Compound	Space group	Case	Functional	Remark	Migration energy for three-dimensional diffusion [eV]	Highest transition-state energy among the impurity hops, referenced to the ground-state impurity–vacancy complex [eV]	Solute–vacancy binding energy (positive = attractive) [eV]
rhenium (Re)	P6$_{3}$/mmc	vacancy-assisted vanadium migration, on Re's site, paired with a vacancy of Re	r2SCAN	not checked against measurements	1.46	0.56	0.14